Calculated properties

According to r2SCAN, a neutral hydrogen interstitial defect in cubic VCsF₃ (periodic cell with 30 atoms) has a net spin magnetization integrated over the cell of 1 μB and a max. atomic spin moment ms of 2.458 μB.
At the HISS level, a (100)-oriented surface of orthorhombic Ga₅P₂AsSb₂ (Imm2) (8.1-Å-thick slab) (remark: doubtful: it includes the strain energy of another functional's geometry) shows a surface energy σ of 0.68 J/m2.